DFT results

La4AsPTe2 (Pmm2, orthorhombic)
functional: hybrid DFT (HSE06)
density of states within about 0.2 eV of the Fermi level: 0.285 states/eV per atom

Sc2TiGe (Cmcm)
functional: DFT (r2SCAN)
density of states within about 0.2 eV of the Fermi level: 0.460 states/eV per atom
spin polarisation near the Fermi level: 18.95 %
shear modulus (Hill average): 47.38 GPa
Young's modulus (Hill average): 119.8 GPa
largest spin moment on one atom: 1.879 μB
Poisson's ratio (Hill average): 0.264

La2Cd6SiGe (Amm2, orthorhombic)
functional: hybrid DFT (HSE06)
density of states within about 0.2 eV of the Fermi level: 0.225 states/eV per atom

yttrium tin carbide (Y2SnC) (P63/mmc, hexagonal), ε_[11-20] = -1.2%, uniaxial
functional: DFT (r2SCAN)
density of states within about 0.2 eV of the Fermi level: 0.319 states/eV per atom
energy relative to the unstrained cell: 1.512 meV/atom
uniaxial stress, positive in tension: -1.727 GPa

NbGeO4 (Cmmm), +2% biaxial strain in the (001) plane, other dimensions held
functional: BEEF-vdW
density of states within about 0.2 eV of the Fermi level: 0.271 states/eV per atom
energy relative to the unstrained cell: 11.59 meV/atom
mean in-plane stress, positive in tension: 8.499 GPa

DyLuNi2Ga4 intermetallic (Amm2, orthorhombic)
functional: HSE12
remark: not the ground state
density of states within about 0.2 eV of the Fermi level: 0.293 states/eV per atom
spin polarisation near the Fermi level: -15.04 %
largest spin moment on one atom: 5.082 μB

Ru2CoSn intermetallic (F-43m, cubic)
functional: DFT (r2SCAN)
density of states within about 0.2 eV of the Fermi level: 0.492 states/eV per atom
mean Fermi velocity: 4.758 10⁵ m/s
spin polarisation near the Fermi level: -5.04 %
largest spin moment on one atom: 1.987 μB

Ge3SSe3Te2 (P3m1, trigonal), (0001) in-plane biaxial strain of -3.6%
functional: r²SCAN+D3(BJ)
density of states within about 0.2 eV of the Fermi level: 0.457 states/eV per atom
energy relative to the unstrained cell: 22.80 meV/atom
mean in-plane stress, positive in tension: -3.914 GPa

TiBi (P213)
functional: DFT (PBEsol)
density of states within about 0.2 eV of the Fermi level: 0.615 states/eV per atom
shear modulus (Hill average): 46.06 GPa
Young's modulus (Hill average): 119.5 GPa
elastic constant C11: 181.1 GPa
elastic constant C12: 57.07 GPa
elastic constant C44: 37.69 GPa

strontium zirconium antimonide (SrZrSb) (I4/mmm, tetragonal)
functional: LDA (VWN)
density of states within about 0.2 eV of the Fermi level: 0.971 states/eV per atom

molybdenum tungsten iron arsenide (MoWFe2As4) (Pm, monoclinic)
functional: DFT-LDA
density of states within about 0.2 eV of the Fermi level: 0.709 states/eV per atom
spin polarisation near the Fermi level: -49.70 %
largest spin moment on one atom: 2.033 μB

Ti4InN2S (P-6m2, hexagonal), (11-20) in-plane biaxial strain of +2.4%, no out-of-plane cell relaxation
functional: hybrid DFT (HSE06)
remark: doubtful: the k-mesh, or the interpolation on it, may be too coarse
density of states within about 0.2 eV of the Fermi level: 0.382 states/eV per atom